According to r2SCAN, an O atom (bonded to 1 In and 3 Zn; 2.80 Å from the defect) at an O vacancy holding two H (charge 0; as two H on metals; the missing O was bonded to 2 In and 2 Zn; nearest metals Zn at 1.8 Å, Zn at 2.0 Å, In at 2.2 Å, Ga at 3.4 Å and Ga at 3.5 Å) in InGaZnO<sub>4</sub> quenched into the amorphous state at 270 K ps⁻¹ (remark: not checked against measurements; a learned potential made the glass; includes a lasting rearrangement of the glass; with the core hole its sign may differ) has an initial-state O 1s binding-energy shift (relative to its element's mean in the defect-free film) of 0.29 eV and an initial-state O 1s binding-energy shift (relative to the same atom without the defect) of 0.16 eV.
At the r2SCAN level, an O atom (bonded to 2 In and 2 Zn; 3.88 Å from the defect) at interstitial H (charge -1; as a hydroxyl; nearest metals Ga at 2.3 Å, In at 2.5 Å, Ga at 2.6 Å, In at 2.8 Å and Ga at 2.9 Å) in a-In–Ga–Zn–O with cation ratio In:Ga:Zn = 1:2:1 (remark: not checked against measurements; a learned potential made the glass; it may ionize in a larger cell; metals trap two of the electrons, and in HSE06 such forms are almost never as stable as charge +1; includes a lasting rearrangement of the glass; without the cell's charged background, about 0.2 eV higher per unit of positive charge; with the core hole its sign may differ) shows an initial-state O 1s binding-energy shift (relative to its element's mean in the defect-free film) of -0.01 eV and an initial-state O 1s binding-energy shift (relative to the same atom without the defect) of -0.33 eV.
At the r2SCAN level, an O atom (bonded to 2 In and 1 Ga; 3.27 Å from the defect) at an O vacancy holding two H (charge +2; as one H on metal and a hydroxyl; the missing O was bonded to 3 In; nearest metals In at 2.1 Å, In at 2.5 Å, Zn at 2.8 Å, In at 2.9 Å and Zn at 3.4 Å) in a-In–Ga–Zn–O with cation ratio In:Ga:Zn = 4:2:3 (remark: not checked against measurements; a learned potential made the glass; without the cell's charged background, about 0.2 eV higher per unit of positive charge; with the core hole its sign may differ) shows an initial-state O 1s binding-energy shift (relative to its element's mean in the defect-free film) of 0.37 eV and an initial-state O 1s binding-energy shift (relative to the same atom without the defect) of 0.00 eV.
At the r2SCAN level, an O atom (bonded to 2 In and 2 Zn; 3.80 Å from the defect) at an O vacancy (charge +2; the missing O was bonded to 1 In and 3 Zn; nearest metals Zn at 2.2 Å, In at 2.4 Å, Zn at 2.8 Å, Ga at 3.0 Å and Zn at 3.0 Å) in amorphous In-Ga-Zn oxide (In:Ga:Zn = 1:3:6) (remark: not checked against measurements; a learned potential made the glass; without the cell's charged background, about 0.2 eV higher per unit of positive charge; with the core hole its sign may differ) shows an initial-state O 1s binding-energy shift (relative to its element's mean in the defect-free film) of 0.08 eV and an initial-state O 1s binding-energy shift (relative to the same atom without the defect) of -0.06 eV.
At the r2SCAN level, an O atom (bonded to 1 Ga and 3 Zn; 2.80 Å from the defect) at an O vacancy (charge +2; the missing O was bonded to 1 Ga and 3 Zn; nearest metals Zn at 2.1 Å, Zn at 2.2 Å, Zn at 2.3 Å, Ga at 2.4 Å and Zn at 3.5 Å) in amorphous gallium zinc oxide with an atomic Ga:Zn ratio of 1:5 (remark: not checked against measurements; a learned potential made the glass; includes a lasting rearrangement of the glass; without the cell's charged background, about 0.2 eV higher per unit of positive charge; with the core hole its sign may differ) shows an initial-state O 1s binding-energy shift (relative to its element's mean in the defect-free film) of 0.87 eV and an initial-state O 1s binding-energy shift (relative to the same atom without the defect) of 0.61 eV.
According to r2SCAN, an O atom (bonded to 3 Ga; 2.69 Å from the defect) at an O vacancy (charge +2; the missing O was bonded to 2 Ga and 1 Zn; nearest metals Zn at 2.6 Å, Ga at 2.9 Å, Ga at 3.0 Å, Ga at 3.1 Å and Ga at 3.2 Å) in amorphous Ga-Zn oxide (Ga:Zn = 2:1) (remark: not checked against measurements; a learned potential made the glass; without the cell's charged background, about 0.2 eV higher per unit of positive charge; with the core hole its sign may differ) has an initial-state O 1s binding-energy shift (relative to its element's mean in the defect-free film) of 0.23 eV and an initial-state O 1s binding-energy shift (relative to the same atom without the defect) of 0.16 eV.
At the r2SCAN level, an O atom (bonded to 2 In and 1 Ga; 3.67 Å from the defect) at interstitial H (charge -1; as a hydroxyl; nearest metals Ga at 2.4 Å, Ga at 2.5 Å, In at 2.7 Å, Ga at 2.8 Å and In at 3.0 Å) in amorphous In-Ga oxide (In:Ga = 3:1) (remark: not checked against measurements; a learned potential made the glass; it may ionize in a larger cell; metals trap two of the electrons, and in HSE06 such forms are almost never as stable as charge +1; includes a lasting rearrangement of the glass; without the cell's charged background, about 0.2 eV higher per unit of positive charge; with the core hole its sign may differ) shows an initial-state O 1s binding-energy shift (relative to its element's mean in the defect-free film) of -0.19 eV and an initial-state O 1s binding-energy shift (relative to the same atom without the defect) of 0.17 eV.